First-principles data

Task: estimate the optB88-vdW//r2SCAN+rVV10 result for the reaction AlHMe2 → AlMe2* + H* (AlHMe2 = hydridodimethylaluminium) at a full inhibitor layer of aniline (bound by aniline → C6H6N* + ½ H2; 5.4 per nm²) on bare Cu(111) surface (slab cell with a surface area of 1.48 nm²) (remark: not checked against measurements; includes a rearrangement of the surface; other bonds change too; the inhibitors move aside, over an unknown barrier).
Answer: ΔE, separated reactants → adsorbed products -0.06 eV

Task: estimate the transition-state theory on HSE06-D3(BJ)//r2SCAN+rVV10 result for the reaction O-[C3H9Si]* + ZrCl4 → O-ZrCl3* + [C3H9Si]Cl at a full inhibitor layer of (dimethylamino)trimethylsilane (bound by SiMe3(NMe2) + H* → SiC3H9* + C2H7N; 2.5 per nm²), less one molecule per cell, on amorphous HfO2 with 6.7 OH per nm² (1.19 nm² cell, gas at 10 Pa) (remark: not checked against measurements; one patch of a glass that a learned potential made; with estimated vibrations).
Answer: log10 k_fwd (k_fwd in s⁻¹, adsorbed reactant) at 250 °C -9.7

Task: estimate the transition-state theory on r2SCAN+rVV10 result for the reaction [C6H5N]H* + AlH3(NMe3) → [C6H5N]AlH2(NMe3)* + H2 (AlH3(NMe3) = trihydrido(trimethylamine)aluminium) at a full inhibitor layer of aniline (bound by aniline → C6H6N* + ½ H2; 4.5 per nm²) on clean TiN(100) (supercell area 1.78 nm², p_gas = 10 Pa) (remark: not checked against measurements; its electronic state is in doubt; with estimated vibrations).
Answer: log10 of the site-normalised net rate (s⁻¹) at 150 °C, parallel reactions not considered -20.9, log10 of the site-normalised net rate (s⁻¹) at 250 °C, parallel reactions not considered -16.9 and log10 of the site-normalised net rate (s⁻¹) at 350 °C, parallel reactions not considered -14.1

Q: What does transition-state theory on rev-vdW-DF2//r2SCAN+rVV10 give for bis(cyclopentadienyl)dimethylhafnium adsorbed on a full inhibitor layer of acetylacetone (enol) (bound by Hacac → C5H7O2* + ½ H2; 2.5 per nm²) on bare Ru(0001) surface (supercell area 1.57 nm², p_gas = 10 Pa) (remark: not checked against measurements; with estimated vibrations)?
A: The log10 θ_eq of the intact molecule at 250 °C, neglecting reactions is -7.0.

Q: What does transition-state theory on optB88-vdW//r2SCAN+rVV10 give for the reaction Mo(CO)6 → Mo(CO)5* + CO at a full inhibitor layer of (dimethylamino)dimethyl(octyl)silane (bound by SiMe2(nOct)(NMe2) + H* → SiC10H23* + C2H7N; 2.8 per nm²), less one molecule per cell, on amorphous SiO2 with 4.1 OH per nm² (1.45 nm² cell, gas at 10 Pa) (remark: not checked against measurements; one patch of a glass that a learned potential made; the reference layer relaxed to a lower form; the slab has a lower form; with estimated vibrations)?
A: The log10 of the site-normalised net rate (s⁻¹) at 150 °C, parallel reactions not considered is -10.9, the log10 of the site-normalised net rate (s⁻¹) at 250 °C, parallel reactions not considered is -8.9 and the log10 of the site-normalised net rate (s⁻¹) at 350 °C, parallel reactions not considered is -7.6.

Task: estimate the transition-state theory on HSE06-D3(BJ)//r2SCAN+rVV10 result for the reaction Mo(NMe2)3* + H2 → MoH(NMe2)2* + HNMe2 on Si(100)-(2×1), with one H on each dimer atom, carrying the product of Si-H* + Mo(NMe2)4 → Si-Mo(NMe2)3* + HNMe2 (supercell area 1.18 nm², p_gas = 10 Pa) (remark: not checked against measurements; a lower path may exist; the precursor's own reaction is doubtful).
Answer: Arrhenius activation energy of the reaction from the adsorbed state at 250 °C 0.99 eV, log10 k_fwd (k_fwd in s⁻¹, adsorbed reactant) at 250 °C 4.2, log10 of the backward rate constant (s⁻¹) at 250 °C 6.4 and log10 γ (γ = reaction probability per collision) at 250 °C -11.4

Task: estimate the HSE06-D3(BJ)//r2SCAN+rVV10 result for the reaction Mo(C6H6)2 → Mo(C6H6)* + C6H6 on amorphous TiO2 with 4.1 OH/nm² (slab cell with a surface area of 1.46 nm²) (remark: r2SCAN+rVV10 missed its lab check on barriers; a lower path may exist; a spin crossing wasn't calculated; a structure isn't fully relaxed; one patch of a glass that a learned potential made; the saddle covers only part of the step; the saddle may be that of another motion).
Answer: ΔE_TS (vs. separated reactants) -0.41 eV

Task: estimate the rev-vdW-DF2//r2SCAN+rVV10 result for the reaction MoO2Cl2 → MoO2Cl* + Cl* on W(110) surface covered by half a monolayer of oxygen on triply coordinated sites in a (2×1) pattern (slab cell with a surface area of 1.13 nm²) (remark: r2SCAN+rVV10 missed its lab check on barriers; a lower path may exist; a structure isn't fully relaxed; other bonds change too).
Answer: ΔE_TS (vs. separated reactants) -1.75 eV

Q: What does transition-state theory on rev-vdW-DF2//r2SCAN+rVV10 give for the reaction [C4H9S]* + MoCl5 → Cl* + [C4H9S]MoCl4 at a full inhibitor layer of butanethiol (bound by BuSH + OH* → C4H9S* + H2O; 3.8 per nm²) on disordered RuO2 layer on Ru(0001), with 3.8 OH per nm² (a model of ruthenium's native oxide) (1.57 nm² cell, gas at 10 Pa) (remark: not checked against measurements; an unconfirmed saddle; its electronic state is in doubt; one patch of a glass that a learned potential made; the adsorbed precursor is ionized, so this holds only at about one per cell; with estimated vibrations)?
A: The log10 of the site-normalised net rate (s⁻¹) at 250 °C, parallel reactions not considered is 3.1, the log10 of the site-normalised net rate (s⁻¹) at 400 °C, parallel reactions not considered is 3.0 and the log10 of the site-normalised net rate (s⁻¹) at 550 °C, parallel reactions not considered is 2.2.

Task: estimate the transition-state theory on rev-vdW-DF2//r2SCAN+rVV10 result for bis(ethylcyclopentadienyl)ruthenium adsorbed on a full inhibitor layer of butylphosphonic acid (bound by BuPO3H2 + OH* → PC4H10O3* + H2O; 3.4 per nm²) on amorphous MoO3 with 4.1 OH/nm² (model of the native oxide on Mo) (slab cell with a surface area of 1.46 nm²) (remark: not checked against measurements; one patch of a glass that a learned potential made; with estimated vibrations).
Answer: 150 °C rate constant for desorption as the intact molecule, as log10(k/s⁻¹) 12.4

Task: estimate the transition-state theory on HSE06-D3(BJ)//r2SCAN+rVV10 result for the reaction SiMe3(NMe2) → SiMe3* + NMe2* (SiMe3(NMe2) = (dimethylamino)trimethylsilane) on hydroxylated wz-ZnO(0001) slab with a bridging OH surface density of 5.6 nm⁻² (supercell area 1.08 nm², p_gas = 10 Pa) (remark: r2SCAN+rVV10 missed its lab check on sticking probabilities; a lower path may exist; an unconfirmed saddle; other bonds change too; the polar slab has an unscreened field; the saddle may be that of another motion; with estimated vibrations).
Answer: log10 of the backward rate constant (s⁻¹) at 250 °C -4.1

Q: What does transition-state theory on optB88-vdW//r2SCAN+rVV10 give for the reaction Ru(tmm)(CO)3 → Ru(tmm)(CO)2* + CO* (Ru(tmm)(CO)3 = tricarbonyl(trimethylenemethane)ruthenium) at a full inhibitor layer of (dimethylamino)trimethylsilane (bound by SiMe3(NMe2) → SiC5H14N* + H*; 2.7 per nm²), less one molecule per cell, on clean CoSi2(111) surface with Si-Co-Si trilayer termination (supercell area 1.10 nm², p_gas = 10 Pa) (remark: not checked against measurements; from a constrained structure, not a true saddle; the top may be a constrained point on the way into the layer; with estimated vibrations)?
A: The Arrhenius activation energy of the reaction from the adsorbed state at 250 °C is 1.44 eV, the log10 k_fwd (k_fwd in s⁻¹, adsorbed reactant) at 250 °C is -1.8, the log10 of the backward rate constant (s⁻¹) at 250 °C is -5.3 and the log10 γ (γ = reaction probability per collision) at 250 °C is -11.1.

Q: What does r2SCAN+rVV10 give for H2 adsorbed on wurtzite CoO(0001) with 5.7 bridging OH per nm² (a model of cobalt's native oxide), carrying the product of O-H* + RuCpEt(CO)2 → O-RuEt(CO)2* + CpH (slab cell with a surface area of 1.40 nm²)?
A: The change in the cell's dipole moment on adsorption (positive if its positive end points outward) is 0.01 e Å, the ΔE_ZPE of adsorption is 0.06 eV and the adsorption entropy ΔS_ads at 250 °C and 1 bar, harmonic approximation is -79 J/(mol K).

Q: What does transition-state theory on r2SCAN+rVV10 give for the reaction [C4H9S]* + MoO2Cl2 → Cl* + [C4H9S]MoO2Cl* at a full inhibitor layer of butanethiol (bound by BuSH → C4H9S* + ½ H2; 5.9 per nm²), less one molecule per cell, on bare Mo(110) (1.54 nm² cell, gas at 10 Pa) (remark: not checked against measurements; from a constrained structure, not a true saddle; the adsorbed precursor is ionized, so this holds only at about one per cell; the top may be a constrained point on the way into the layer; the top of the way in, as none of the reaction's own was located; with estimated vibrations)?
A: The log10 of the prefactor of the reaction from the adsorbed state in s⁻¹ at 400 °C is 12.2 and the log10 k_fwd (k_fwd in s⁻¹, adsorbed reactant) at 400 °C is 5.4.

Task: estimate the r2SCAN+rVV10 result for the reaction Ru(C6H6)(chd) → Ru(C6H6)* + chd (Ru(C6H6)(chd) = (benzene)(1,3-cyclohexadiene)ruthenium) on β-Si3N4(0001) with 6.0 OH and 6.0 NH per nm² (1.50 nm² cell) (remark: this method missed its lab check on barriers; a higher saddle may lie on the way; a lower path may exist; a structure isn't fully relaxed; the saddle covers only part of the step; the saddle may be that of another motion; the slab has a lower form).
Answer: ΔE‡ (from the adsorbed state) 3.72 eV and ΔE_TS (vs. separated reactants) 2.95 eV